First-principles data

Task: estimate the rev-vdW-DF2 result for adsorbed CH on Mo(110) with preadsorbed O at 10.7 atoms/nm² (simulation cell of 1.12 nm² in the surface plane) (remark: the layer has a lower arrangement that the search missed).
Answer: shortest bond from adsorbate C to surface Mo 2.10 Å and C-H bond length within the adsorbate 1.11 Å

Task: estimate the rev-vdW-DF2 result for cyclo[CH2CH2CH2CH2CH2CH] adsorbed on Mo/N-terminated β-Mo2N(001).
Answer: shortest bond from adsorbate C to surface Mo 2.24 Å, shortest bond from adsorbate H to surface Mo 2.13 Å and longest C-C bond length within the adsorbate 1.54 Å